{"compound": "hexagonal PdEuP", "space_group": "No. 194", "system": "point defect V(Eu)⁰, Eu-rich", "method": "r2SCAN meta-GGA", "E_form [eV]": 4.47}
{"compound": "rhombohedral HfS₂", "space_group": "No. 166", "system": "point defect V(Hf)⁰, Hf-rich", "method": "r2SCAN+rVV10", "E_form [eV]": 8.35}
{"compound": "BaGe2O5", "space_group": "Cmce", "system": "neutral Ba vacancy, Ba-rich", "method": "r2SCAN meta-GGA", "E_form [eV]": 9.76}
{"compound": "YCo4B", "space_group": "P6/mmm", "system": "neutral B vacancy, B-rich", "method": "r2SCAN meta-GGA", "E_form [eV]": 1.66}
{"compound": "monoclinic Ag₄P₂S₇", "space_group": "No. 15", "system": "point defect V(P)⁰, P-rich", "method": "r2SCAN meta-GGA", "E_form [eV]": 2.54}
{"compound": "cubic GaCrCo₂", "space_group": "No. 225", "system": "point defect V(Co)⁰, Co-rich", "method": "r2SCAN meta-GGA", "E_form [eV]": 1.43}
{"compound": "tetragonal FeCuCa₂O₃S", "space_group": "No. 129", "system": "point defect V(O)⁰, site 4f at 0.75 0.25 0.29, O-rich", "method": "r2SCAN meta-GGA", "E_form [eV]": 4.52}
{"compound": "tetragonal Mg₃CaSiN₄", "space_group": "No. 88", "system": "point defect V(N)⁰, site 16f at 0.09 0.42 0.18, N-rich", "method": "r2SCAN meta-GGA", "E_form [eV]": 4.43}